Calculated properties

crystal & symmetry & system & theory & remark & result \\
\hline
wurtzite GaN & P63mc & Ru on Ga's site, charge +1, atom: Ga with 4 N at 1.93 to 1.98 Å, 3.2 Å from the defect & HSE06 ΔSCF on r2SCAN geometries & such values missed their lab check, which had only other elements & Ga 2p core-level binding energy shift from the defect-free crystal 0.42 eV \\
amorphous InGaZnO4 of low density (5.24 g/cm³) & - & Ga atom (neighbours O at 1.80, 1.86 and 1.88 Å; H at 1.65 Å; nearest metal Zn at 2.99 Å; 1.65 Å from the defect) at an O vacancy holding one H (charge +1; as H on metal; the missing O was bonded to 2 Ga and 1 Zn; nearest metals Ga at 1.7 Å, Ga at 1.8 Å, Zn at 3.4 Å, Ga at 3.9 Å and In at 3.9 Å) & r2SCAN ΔSCF & not checked against measurements; a learned potential made the glass; without the cell's charged background, about 0.2 eV higher per unit of positive charge & XPS chemical shift ΔE_b of the Ga 2p level relative to its mean in the defect-free film 0.17 eV \\
glassy Ga2O3 & - & Ga atom (with a share of the trapped electrons; neighbours O at 1.90, 1.91 and 1.96 Å; nearest metal Ga at 2.49 Å; 1.59 Å from the defect) at an O vacancy holding one H (charge -1; as H on metal; the missing O was bonded to 3 Ga; nearest metals Ga at 1.6 Å, Ga at 1.6 Å, Ga at 2.1 Å, Ga at 3.3 Å and Ga at 3.4 Å) & HSE06 ΔSCF on r2SCAN geometries & not checked against measurements; a learned potential made the glass; metals trap two of the electrons, and in HSE06 such forms are almost never as stable as charge +1; without the cell's charged background, about 0.2 eV higher per unit of positive charge & XPS chemical shift ΔE_b of the Ga 2p level relative to its mean in the defect-free film -0.33 eV \\
amorphous In-Ga-Zn oxide (In:Ga:Zn = 2:1:2) & - & Ga atom (neighbours O at 1.83, 1.84, 1.85 and 1.87 Å; nearest metal Zn at 3.07 Å), defect-free, quenched sample 3 & HSE06 ΔSCF on r2SCAN geometries & not checked against measurements; a learned potential made the glass & XPS chemical shift ΔE_b of the Ga 2p level relative to its mean in the defect-free film 0.03 eV \\
a-In–Ga–Zn–O with cation ratio In:Ga:Zn = 1:2:1 & - & Ga atom (neighbours O at 1.81, 1.84 and 1.85 Å; H at 1.74 Å; nearest metal In at 3.04 Å; 1.74 Å from the defect) at an O vacancy holding one H (charge +1; as H on metal; the missing O was bonded to 1 In and 2 Ga; nearest metals Ga at 1.9 Å, In at 2.0 Å, Ga at 2.9 Å, In at 3.1 Å and Zn at 3.3 Å) & HSE06 ΔSCF on r2SCAN geometries & not checked against measurements; a learned potential made the glass; includes a lasting rearrangement of the glass; without the cell's charged background, about 0.2 eV higher per unit of positive charge & XPS chemical shift ΔE_b of the Ga 2p level relative to its mean in the defect-free film 0.18 eV \\
amorphous In-Ga-Zn oxide (In:Ga:Zn = 2:3:1) & - & Ga atom (neighbours O at 1.84, 2.00, 2.03 and 2.10 Å; H at 1.61 Å; nearest metal In at 3.08 Å; 1.61 Å from the defect) at an O vacancy holding one H (charge +1; as H on metal; the missing O was bonded to 1 In and 2 Ga; nearest metals Ga at 1.8 Å, In at 2.2 Å, Ga at 2.9 Å, Ga at 3.4 Å and Ga at 3.6 Å) & LAK ΔSCF on r2SCAN geometries & not checked against measurements; a learned potential made the glass; includes a lasting rearrangement of the glass; without the cell's charged background, about 0.2 eV higher per unit of positive charge & XPS chemical shift ΔE_b of the Ga 2p level relative to its mean in the defect-free film 0.27 eV \\
a-In–Ga–Zn–O with cation ratio In:Ga:Zn = 4:1:1 & - & Ga atom (neighbours O at 1.85, 1.86, 1.93 and 2.24 Å; H at 1.69 Å; nearest metal In at 3.08 Å; 1.69 Å from the defect) at an O vacancy holding one H (charge +1; as H on metal; the missing O was bonded to 2 In and 2 Ga; nearest metals Ga at 1.8 Å, Ga at 2.0 Å, In at 2.3 Å, In at 2.4 Å and Ga at 3.4 Å) & HSE06 ΔSCF on r2SCAN geometries & not checked against measurements; a learned potential made the glass; without the cell's charged background, about 0.2 eV higher per unit of positive charge & XPS chemical shift ΔE_b of the Ga 2p level relative to its mean in the defect-free film 0.55 eV \\
a-In–Ga–Zn–O with cation ratio In:Ga:Zn = 1:1:2 & - & Ga atom (neighbours O at 1.85, 1.86 and 1.88 Å; H at 1.70 Å; nearest metal Ga at 3.14 Å; 1.7 Å from the defect) at an O vacancy holding one H (charge +1; as H on metal; the missing O was bonded to 2 Ga and 1 Zn; nearest metals Ga at 1.8 Å, Ga at 2.1 Å, Ga at 3.2 Å, Zn at 3.4 Å and Zn at 3.4 Å) & LAK ΔSCF on r2SCAN geometries & not checked against measurements; a learned potential made the glass; includes a lasting rearrangement of the glass; without the cell's charged background, about 0.2 eV higher per unit of positive charge & XPS chemical shift ΔE_b of the Ga 2p level relative to its mean in the defect-free film 0.60 eV \\